{"compound": "diffusion of the pair of substitutional Ni and a vacancy on Si sites along the (131) twin boundary in C54 TiSi2", "system": "with a the shortest axis and c the longest", "method": "PBEsol", "remark": "not checked against measurements", "defect formation energy at the boundary minus that of the same defect in bulk TiSi2 [eV]": -2.02}
{"compound": "diffusion of the interstitial H along the coincidence interface of C54 TiSi2(001) with Si-terminated 3C-SiC(111)", "system": "coincidence cell of 3:7 surface cells, in-plane misorientation 10.7°, SiC slab strained by 1.6% and 1%, a axis shortest and c axis longest", "method": "RPBE", "remark": "the same calculation in r2SCAN missed its lab check; an idealized interface", "defect formation energy at the boundary minus that of the same defect in bulk TiSi2 [eV]": -0.30}